Formula, Space group, Functional, ρ_calc [g/cc], Energy relative to competing phases [meV per atom], Cohesive energy of the solid [eV atom⁻¹], N(E_F) [per eV per atom]
TlV4O10, C2/m, DFT (r2SCAN), 4.65, 2, 5.68, 0.14